Calculated properties

Task: estimate the r2SCAN with HSE06 band edges result for the tantalum nitride/H-terminated diamond (001) metal-semiconductor junction (remark: this method failed its lab check).
Answer: Schottky barrier height for electrons 4.55 eV and Schottky barrier height for holes 0.75 eV